SG4 gives the (010) surface of LaTeO4F in C2/m (7.6 Å film) a valence band maximum below the vacuum level of 7.2 eV. DFT (r2SCAN) gives Ca2Ru3O8 in P1, #1 a cell length a of 4.956 angstrom, a unit cell dimension b of 6.208 angstrom and a length of lattice vector c of 6.337 angstrom. PET-OMat-S (machine-learned potential) predicts that Co4Ni3Pt3 in Cmmm, #65 has an E_form of -0.1 eV per atom. PET-OMAD-S (machine-learned potential) gives a neutral Ca interstitial in Ca3YIn12 in P4/mmm (32-atom cell, from the pure elements) an energy of formation of 1.4 eV. MACE-MPA-0 (machine-learned potential) predicts that a neutral N interstitial in Fe6GaGe in P-6m2 (24-atom cell, from the pure elements) has an energy of formation of -0.2 eV. DFT-PBEsol gives the (001) surface of WCo8 in I4/mmm (5.2 Å film) a surface formation energy of 3.2 J m-2. SCAN+rVV10 gives a tin substitutional on indium (Sn_In) (next to 2 As and 2 P) in In3Ga3PAs5 in Pm, #6 (site fraction 1/6) (remark: doubtful: it includes the strain energy of another functional's geometry) a substitution energy E_sub of 1.2 eV. SOGGA gives a hafnium substitutional on yttrium (Hf_Y) in Y2CuSe in R-3m, #166 (site fraction 1/14) a density of electronic states g(E) within roughly 0.4 eV on either side of the Fermi level of 0.690 states/eV per atom. DFT (LDA) gives a (10-10)-oriented surface of Hf3C2N in P-3m1, #164 (d_slab = 11.2 Å) a density of electronic states g(E) within roughly 0.2 eV on either side of the Fermi level of 0.381 states/eV per atom. SOGGA11 predicts that a neutral missing sulfur atom (v_S) in Rb2Mn3S4 in Ibam, #72 (supercell of 36 atoms) (remark: not the ground state) has a total magnetic moment per cell of 60 Bohr magnetons and a maximum site-projected spin moment of 4.389 Bohr magnetons. TASK gives a (010)-oriented surface of HgZnS2 in Pmc21, #26 (d_slab = 13.8 Å) an electron affinity χ of 3.9 eV. hybrid DFT (HSE06) predicts that the (001) surface of CaRhSn2 in Cmcm (11.2 Å film) has a computed E_gap of 0.0 eV.